gallium monophosphide (No. 216), substitutional Ge on the Ga sublattice at an anti-phase boundary on (110), laterally shifted from the ideal geometry, q = +1, referenced to the corresponding bulk site | r2SCAN (VASP) (remark: not checked against measurements; the reference site may not be converged) | site energy at 0.9 Å from the fault center with 3 P and 1 Ga neighbors: -0.409 eV | relative energy of the site adjacent to 4 phosphorus atoms at a distance of 2.9 Å from the middle of the fault: 0.058 eV | relative energy of the site adjacent to 4 phosphorus atoms at a distance of 4.9 Å from the middle of the fault: -0.032 eV | relative energy of the site adjacent to 4 phosphorus atoms at a distance of 6.8 Å from the middle of the fault: 0.038 eV
monoclinic HfO2 (P21/c), F on O's site next to a vacancy of O, on the O site with 3 Hf neighbours at a mean 2.08 Å and the O site with 3 Hf neighbours at a mean 2.08 Å, net spin 0 μB at charge +3 and 1 μB at charge +2 | HSE06 (remark: the pair isn't bound at some charges; the host also self-traps holes; such energies were too low in their lab check) | vertical transition energy for radiative hole capture, initial charge state +2: 2.19 eV | vertical absorption energy for exciting a valence band electron to the defect at charge +3: 4.80 eV
an N dangling bond (backed by two Si) with added H near the interface of nitrided SiO2 on Si(001), 2.0 Å into the amorphous SiO2 from interface 2 | r2SCAN (remark: one site in one model; this method missed its lab check) | bond length N-H (q = 0): 1.013 angstrom | ω_e of the N-H stretch, charge state 0: 3540 cm⁻¹ | anharmonic nitrogen-hydrogen stretching wavenumber, charge 0: 3396 cm⁻¹ | harmonic N-D stretching-mode wavenumber in the 0 charge state: 2587 cm⁻¹ | anharmonic N-D stretching frequency, charge state 0: 2509 cm⁻¹
amorphous InGaZnO4 (cooled at 270 K/ps), O atom (bonded to 1 Ga and 2 Zn at 1.87 to 1.93 Å), defect-free, quenched sample 8 | r2SCAN (remark: such values missed their lab check; a learned potential made the glass) | ¹⁷O NMR quadrupolar coupling parameter C_Q: 4.22 MHz | EFG tensor asymmetry: 0.52
amorphous Al2O3 with 7.2 OH per nm², reaction O-[C3H9Si]* + AlMe3 → O-AlMe2* + [C3H9Si]Me (AlMe3 = trimethylaluminium) at a full inhibitor layer of (dimethylamino)trimethylsilane (bound by SiMe3(NMe2) + H* → SiC3H9* + C2H7N; 2.7 per nm²), less one molecule per cell,, 1.11 nm² cell, gas at 10 Pa | transition-state theory on rev-vdW-DF2//r2SCAN+rVV10 (remark: not checked against measurements; from a constrained structure, not a true saddle; one patch of a glass that a learned potential made; the slab has a lower form; with estimated vibrations) | log10 of the surface reaction rate constant relative to the adsorbed state, k in s⁻¹, T = 250 °C: -6.7
gas-phase reaction AlMe2Cl(NMe3) → AlMe2Cl + NMe3 | ωB97M(2)//PBE0-D3(BJ) (remark: this method missed its lab check) | bond dissociation energy at 298 K (as an enthalpy): 135.4 kJ/mol
the reaction RhF4* → RhF3* + F* on Rh(111) | harmonic transition-state theory on r2SCAN+rVV10//rev-vdW-DF2 (remark: the same calculation in rev-vdW-DF2 missed its lab check on barriers; the slab's lower magnetic state isn't used) | log₁₀ of the forward rate constant k_f (s⁻¹) at 200 °C: 4.5 | log₁₀ of the forward rate constant k_f (s⁻¹) at 300 °C: 6.0 | log₁₀ of the forward rate constant k_f (s⁻¹) at 400 °C: 7.1 | log10(k_rev/s⁻¹) at 300 °C, per site at unit coverages: 8.2
loss of one H atom from adsorbed CH₃NCNCH₃ to the surface, forming CH₃NCNCH₂* and H*, on Si-terminated CoSi₂(111) | rev-vdW-DF2 (remark: not checked against measurements) | ΔE_rxn (species adsorbed separately): 0.84 eV
gaseous TaCl5(NH3)⁻, doublet, anion of: amminepentachlorotantalum | ωB97X-D3(BJ) | shortest center-to-ligand Ta-Cl distance: 2.347 angstrom | largest Ta–Cl separation between centre and ligand: 2.424 angstrom | interatomic distance d(Ta-N): 2.305 angstrom | θ_min(Cl–Ta–Cl): 87 degrees | maximum bond angle θ(Cl-Ta-Cl): 167 degrees | smallest angle between Ta–Cl and Ta–N bonds at the same Ta atom: 79 degrees
an adlayer of atomic Co on Al/Co-terminated CoAl(110), 0.91 nm² cell | rev-vdW-DF2 (remark: not checked against measurements; lies above a mixture of thinner and denser layers in rev-vdW-DF2) | adlayer formation energy per adsorbate at 4.4/nm², with bulk Co as the reference state: 0.86 eV | adlayer formation energy per adsorbate at 8.8/nm², with bulk Co as the reference state: 0.62 eV | adlayer formation energy per adsorbate at 11.0/nm², with bulk Co as the reference state: 0.57 eV | adlayer formation energy per adsorbate at 13.2/nm², with bulk Co as the reference state: 0.48 eV | adlayer formation energy per adsorbate at 15.4/nm², with bulk Co as the reference state: 0.39 eV
gaseous AlCl2(NMe3)⁻, singlet, anion of: dichloro(trimethylamine)aluminium | ωB97X-D3(BJ) | Al–Cl distance (center to ligand): 2.324 angstrom | interatomic distance d(Al-N): 2.570 angstrom | Cl–Al–Cl angle: 98 degrees | Cl–Al–N interatomic angle: 86 degrees
NH₃* + I* → NH₂* + HI* on NiAl(110) (Al/Ni termination) | r2SCAN+rVV10//rev-vdW-DF2 (remark: the same calculation in rev-vdW-DF2 missed its lab check) | energy barrier measured from the isolated adsorbed reactants: 2.16 eV